When a Cl atom (in Cl5Si2; bonded to Si; Cl-Si 2.09 Å) of reacted Si2Cl6 (split into Cl5Si2 (on Si) and Cl (on Si)) on p(2×2) asymmetric-dimer reconstruction of clean Si(100) (coverage = 0.85/nm2) is calculated with r²SCAN ΔSCF on r²SCAN+rVV10 geometries (remark: its lab check passed, but had no case like this; other products may be lower), the Cl 2p3/2 core-electron binding energy (CEBE) from the adsorbate-free substrate's vacuum level on a scale anchored to one measured line is 205.19 eV.

When the reaction O-[C4H12NSi]* + Mo(NtBu)2(NMe2)2 → O-Mo(NtBu)2(NMe2)* + [C4H12NSi]NMe2 (Mo(NtBu)2(NMe2)2 = bis(tert-butylimido)bis(dimethylamido)molybdenum) at a full inhibitor layer of bis(dimethylamino)dimethylsilane (bound by SiMe2(NMe2)2 + H* → SiC4H12N* + C2H7N; 1.8 per nm²) on amorphous Al2O3 with 7.2 OH per nm² (1.11 nm² cell) is calculated with optB88-vdW//r²SCAN+rVV10 (remark: not checked against measurements; one patch of a glass that a learned potential made; the separated products may be too high; the slab has a lower form), the reaction energy between isolated reactants and isolated products is 0.23 eV.